Computed values

crystal  case  method  remark  result
the 180° domain wall on (110) in polar orthorhombic (Pca21) Hf0.5Zr0.5O2  a twin that exchanges a and b, by the operation (b,a,-c), cations ordered in planes that alternate along c  r2SCAN meta-GGA  not checked against measurements  γ_DW 494.8 mJ/m²; barrier to translate the whole wall by one step with each O remaining in its original cation tetrahedron 111.1 mJ/m²; cross-wall polarization change (O staying in its cation tetrahedron) 103.7 μC/cm²
180° polarization domain wall on the (110) plane of orthorhombic HfO2 (space group No. 29, Pca2_1)  with the tetragonal pattern kept and the polar layers in register  HSE06 on r²SCAN+rVV10 geometries  not checked against measurements  γ_DW 350.4 mJ/m²; barrier to translate the whole wall by one step with each O remaining in its original cation tetrahedron 66.8 mJ/m²
180° polarization domain wall on the (010) plane of orthorhombic ZrO2 (space group No. 29, Pca2_1)  keeping the tetragonal pattern, polar layers in register, biaxial ε = -2% transverse to the polar axis  HSE06 on r²SCAN+rVV10 geometries  not checked against measurements  γ_DW 302.9 mJ/m²; barrier to translate the whole wall by one step with each O remaining in its original cation tetrahedron 32.6 mJ/m²